Calculated properties

crystal & space group & case & theory & remark & result \\
\hline
tetragonal Ni$_{2}$AuCu(100) surface & I$\bar{4}$m2 & t$_{film}$ = 7.3 Å & DFT (PBEsol) & - & density of states within about 0.2 eV of the Fermi level 1.302 states/eV per atom; spin polarisation near the Fermi level -67.97 %; largest spin moment on one atom 0.588 μB \\
MoCr$_{8}$ & - & (101) surface slab, ~8 Å slab cut parallel to the {310} planes of the cubic parent structure & HISS & - & density of states within about 0.2 eV of the Fermi level 0.530 states/eV per atom \\
trigonal Rh$_{3}$NiAl$_{6}$(11$\bar{2}$0) surface & P3m1 & t$_{film}$ = 8.2 Å & r2SCAN meta-GGA & doubtful & density of states within about 0.2 eV of the Fermi level 0.497 states/eV per atom \\
tetragonal LaCoNiP$_{2}$(100) surface & I$\bar{4}$m2 & t$_{film}$ = 3.8 Å & r2SCAN+rVV10 & - & density of states within about 0.2 eV of the Fermi level 0.353 states/eV per atom; largest spin moment on one atom 0.000 μB \\
monoclinic Ni$_{3}$Si$_{4}$(010) surface & C2/m & t$_{film}$ = 7.2 Å & DFT (PBEsol) & - & density of states within about 0.2 eV of the Fermi level 0.531 states/eV per atom \\
tetragonal Rh$_{3}$Cu(100) surface & I4/mmm & t$_{film}$ = 7.5 Å & HSE06 hybrid DFT & - & density of states within about 0.2 eV of the Fermi level 0.817 states/eV per atom \\
rhombohedral PdAuBi$_{6}$(11$\bar{2}$0) surface & R$\bar{3}$ & t$_{film}$ = 3.5 Å & r2SCAN+SOC & doubtful & density of states within about 0.2 eV of the Fermi level 0.496 states/eV per atom \\
orthorhombic WReSe$_{4}$ & Pmmn & 2D slab, 1 monolayer & r2SCAN meta-GGA & - & density of states within about 0.2 eV of the Fermi level 0.403 states/eV per atom \\